Calculated properties

Calculations on [Fe(C3H2O4)(OH)(H2O)2]⁻ in aqueous solution (trigonal bipyramidal, quintet, ligand bound by 2 carboxyl O; ligand, in any protonation state: malonate) with B3LYP-D4/C-PCM with no outer waters yield a minimum Fe–O_carboxyl bond distance of 2.060 Å, a maximum bond length d(Fe–O) to the ligand's carboxyl oxygen of 2.132 Å, a Fe–OH distance of 1.928 Å, a min. Fe–water bond length of 2.163 Å and a d_max(Fe–OH2) of 2.240 Å.